Calculated properties

an isolated pair of neutral Ba and Os atoms (lowest electronic state found, relative to the separate atoms) was studied in scalar-relativistic MP2 (remark: not checked against measurements; lacks spin-orbit coupling, which matters here), where its pair potential V(r) at r = 1.2 Å equals 128.6 eV, its pair potential V(r) at r = 1.3 Å equals 79.90 eV, its pair potential V(r) at r = 1.4 Å equals 48.90 eV, its pair potential V(r) at r = 1.5 Å equals 29.02 eV, its pair potential V(r) at r = 1.6 Å equals 16.24 eV and its pair potential V(r) at r = 2.2 Å equals -1.966 eV. Within scalar-relativistic r2SCAN, a free pair of neutral phosphorus and zinc atoms (lowest electronic state found, relative to the separate atoms) (remark: not checked against measurements) is found to have a pair potential V(r) at r = 1.1 Å of 40.90 eV, a pair potential V(r) at r = 1.2 Å of 26.83 eV, a pair potential V(r) at r = 1.3 Å of 17.47 eV, a pair potential V(r) at r = 1.4 Å of 11.14 eV, a pair potential V(r) at r = 1.5 Å of 6.861 eV and a pair potential V(r) at r = 1.6 Å of 4.003 eV. Within scalar-relativistic PBE0, a free pair of neutral nickel and germanium atoms (lowest electronic state found, relative to the separate atoms) (remark: not checked against measurements) is found to have a pair potential V(r) at r = 1.2 Å of 33.99 eV, a pair potential V(r) at r = 1.3 Å of 20.09 eV, a pair potential V(r) at r = 1.4 Å of 11.34 eV, a pair potential V(r) at r = 1.5 Å of 5.809 eV, a pair potential V(r) at r = 1.6 Å of 2.368 eV and a pair potential V(r) at r = 1.8 Å of -0.955 eV. Within scalar-relativistic CCSD(T), a free pair of neutral molybdenum and iodine atoms (lowest electronic state found, relative to the separate atoms) (remark: not checked against measurements) is found to have a pair potential V(r) at r = 2.4 Å of -2.461 eV. Within scalar-relativistic MP2, a free pair of neutral niobium and ruthenium atoms (lowest electronic state found, relative to the separate atoms) (remark: not checked against measurements) is found to have a pair potential V(r) at r = 0.45 Å of 3618.2 eV, a pair potential V(r) at r = 0.5 Å of 2612.1 eV, a pair potential V(r) at r = 0.6 Å of 1475.3 eV, a pair potential V(r) at r = 0.7 Å of 878.1 eV, a pair potential V(r) at r = 0.8 Å of 519.5 eV and a pair potential V(r) at r = 0.9 Å of 302.0 eV. a free pair of neutral hydrogen and magnesium atoms (lowest electronic state found, relative to the separate atoms) was studied in scalar-relativistic MP2 (remark: not checked against measurements), where its pair potential V(r) at r = 0.25 Å equals 199.6 eV, its pair potential V(r) at r = 0.3 Å equals 135.0 eV, its pair potential V(r) at r = 0.35 Å equals 96.04 eV, its pair potential V(r) at r = 0.4 Å equals 71.45 eV, its pair potential V(r) at r = 0.45 Å equals 55.20 eV and its pair potential V(r) at r = 0.5 Å equals 43.92 eV. a free pair of neutral magnesium and niobium atoms (lowest electronic state found, relative to the separate atoms) was studied in scalar-relativistic Hartree-Fock (remark: not checked against measurements), where its pair potential V(r) at r = 0.2 Å equals 9247.7 eV, its pair potential V(r) at r = 0.25 Å equals 5715.0 eV, its pair potential V(r) at r = 0.3 Å equals 3723.0 eV, its pair potential V(r) at r = 0.35 Å equals 2554.1 eV, its pair potential V(r) at r = 0.4 Å equals 1832.6 eV and its pair potential V(r) at r = 0.45 Å equals 1353.8 eV. a free pair of neutral titanium and cadmium atoms (lowest electronic state found, relative to the separate atoms) was studied in scalar-relativistic LDA (remark: not checked against measurements), where its pair potential V(r) at r = 0.3 Å equals 7036.7 eV, its pair potential V(r) at r = 0.35 Å equals 4731.2 eV, its pair potential V(r) at r = 0.4 Å equals 3310.1 eV, its pair potential V(r) at r = 0.45 Å equals 2387.2 eV, its pair potential V(r) at r = 0.5 Å equals 1770.0 eV and its pair potential V(r) at r = 0.6 Å equals 1004.6 eV. a free pair of neutral zinc and molybdenum atoms (lowest electronic state found, relative to the separate atoms) was studied in scalar-relativistic Hartree-Fock (remark: not checked against measurements), where its pair potential V(r) at r = 0.7 Å equals 582.3 eV, its pair potential V(r) at r = 0.8 Å equals 341.7 eV, its pair potential V(r) at r = 0.9 Å equals 212.0 eV, its pair potential V(r) at r = 1 Å equals 136.9 eV, its pair potential V(r) at r = 1.1 Å equals 90.44 eV and its pair potential V(r) at r = 1.2 Å equals 60.85 eV. Within scalar-relativistic LDA, a free pair of neutral argon and antimony atoms (lowest electronic state found, relative to the separate atoms) (remark: not checked against measurements) is found to have a pair potential V(r) at r = 0.6 Å of 967.5 eV, a pair potential V(r) at r = 0.7 Å of 575.1 eV, a pair potential V(r) at r = 0.8 Å of 357.1 eV, a pair potential V(r) at r = 0.9 Å of 233.2 eV, a pair potential V(r) at r = 1 Å of 157.5 eV and a pair potential V(r) at r = 1.1 Å of 108.3 eV. Within scalar-relativistic ωB97M-V, a free pair of neutral neon and tungsten atoms (lowest electronic state found, relative to the separate atoms) (remark: not checked against measurements; lacks spin-orbit coupling, which matters here) is found to have a pair potential V(r) at r = 1.4 Å of 13.56 eV, a pair potential V(r) at r = 1.5 Å of 8.538 eV, a pair potential V(r) at r = 1.6 Å of 5.405 eV, a pair potential V(r) at r = 1.8 Å of 2.299 eV, a pair potential V(r) at r = 2 Å of 1.148 eV and a pair potential V(r) at r = 2.2 Å of 0.693 eV. Within scalar-relativistic ωB97M-V, a free pair of neutral sodium and lead atoms (lowest electronic state found, relative to the separate atoms) (remark: not checked against measurements; lacks spin-orbit coupling, which matters here) is found to have a pair potential V(r) at r = 0.9 Å of 187.0 eV, a pair potential V(r) at r = 1 Å of 120.8 eV, a pair potential V(r) at r = 1.1 Å of 78.02 eV, a pair potential V(r) at r = 1.2 Å of 51.00 eV, a pair potential V(r) at r = 1.3 Å of 33.88 eV and a pair potential V(r) at r = 1.4 Å of 22.88 eV. an isolated pair of neutral Sr and La atoms (lowest electronic state found, relative to the separate atoms) was studied in scalar-relativistic r2SCAN (remark: not checked against measurements), where its pair potential V(r) at r = 0.8 Å equals 615.6 eV, its pair potential V(r) at r = 0.9 Å equals 396.1 eV and its pair potential V(r) at r = 1 Å equals 265.5 eV. Within scalar-relativistic LDA, a free pair of neutral beryllium and krypton atoms (lowest electronic state found, relative to the separate atoms) (remark: not checked against measurements) is found to have a pair potential V(r) at r = 2.4 Å of 0.382 eV, a pair potential V(r) at r = 2.6 Å of 0.184 eV, a pair potential V(r) at r = 2.8 Å of 0.064 eV, a pair potential V(r) at r = 3 Å of -0.003 eV, a pair potential V(r) at r = 3.25 Å of -0.041 eV and a pair potential V(r) at r = 3.5 Å of -0.051 eV. Within scalar-relativistic PBE0, a free pair of neutral silicon and iridium atoms (lowest electronic state found, relative to the separate atoms) (remark: not checked against measurements; lacks spin-orbit coupling, which matters here) is found to have a pair potential V(r) at r = 0.9 Å of 188.7 eV, a pair potential V(r) at r = 1 Å of 116.9 eV, a pair potential V(r) at r = 1.1 Å of 71.24 eV, a pair potential V(r) at r = 1.2 Å of 42.96 eV, a pair potential V(r) at r = 1.3 Å of 25.13 eV and a pair potential V(r) at r = 1.4 Å of 13.68 eV. a free pair of neutral helium and boron atoms (lowest electronic state found, relative to the separate atoms) was studied in scalar-relativistic Hartree-Fock (remark: not checked against measurements), where its pair potential V(r) at r = 0.05 Å equals 2223.8 eV, its pair potential V(r) at r = 0.07 Å equals 1446.1 eV, its pair potential V(r) at r = 0.1 Å equals 892.8 eV, its pair potential V(r) at r = 0.125 Å equals 651.3 eV, its pair potential V(r) at r = 0.15 Å equals 498.9 eV and its pair potential V(r) at r = 0.2 Å equals 319.5 eV.